Calculated properties

[DFT-r2SCAN] Ag3 Ba1 Cd2 (30-31) (P6/mmm): surface energy per unit area = 0.69 J/m2
[DFT-r2SCAN] Al3 Si1 Y2 (111) (Pmm2): surface energy per unit area = 1.13 J/m2
[r²SCAN+rVV10] Co4 Ga11 Zn1 (P2/m): E_f = -0.20 eV atom⁻¹
[DFT-HSE06] Ba1 F4 Pd1 (I4/mcm): calculated direct band gap = 3.79 eV
[BEEF-vdW, on RPBE's structures] Mn5Si3-type pentatitanium trisilicide (0001): E_ads(O) from BEEF-vdW = -3.11 eV
[DFT-r2SCAN] Al2 Ca1 Ni1 (Cmcm): crystal density = 3.40 g/cc, energy relative to competing phases = -18 meV per atom, cohesive energy = 3.98 eV atom⁻¹, DOS(E_F) = 0.45 per eV per atom
[r²SCAN+rVV10] N4 Sc4 Ti1 (I4/m): crystal density = 4.28 g/cc, energy relative to competing phases = 69 meV per atom, cohesive energy = 6.50 eV atom⁻¹, DOS(E_F) = 0.34 per eV per atom
[DFT-r2SCAN] Ba4 C2 Cu1 Li1 O10 (103) (I-42m): surface energy per unit area = 0.63 J/m2